First-principles data

crystal	symmetry	system	functional	remark	result
amorphous HfO₂ film on a monolayer of WSe₂	-	W atom (bonded to 1 H at 1.86 Å and 5 Se at 2.47 to 2.57 Å; bonded to the added H; 3.2 Å into the monolayer WSe2 from the other interface) at a Se vacancy with added 2 H (charge 0; 2.0 Å into the monolayer WSe2 from the interface) in a stack	PBEsol ΔSCF on HSE06+D3(BJ) geometries	atoms' shifts narrowly missed their lab check; one small model of the interface	core-level W 4f binding-energy shift (relative to the mean line inside the monolayer WSe2 without the defect) 0.13 eV; initial-state part of the W 4f shift (relative to the mean line inside the monolayer WSe2 without the defect) 0.15 eV; final-state (screening) part of the W 4f shift (relative to the mean line inside the monolayer WSe2 without the defect) -0.02 eV
HfZrO₄	Pc, monoclinic	(Ga_{Hf}–W_{Hf}) defect complex, polar orthorhombic phase, Hf and Zr in alternate (001) planes, charge +1, atom: W with 7 O at 1.84 to 2.23 Å, part of the defect	HSE06 ΔSCF on r²SCAN geometries	such values missed their lab check, which had only other elements	core-level W 4f binding-energy shift (relative to W on Hf's site at charge +2) -0.31 eV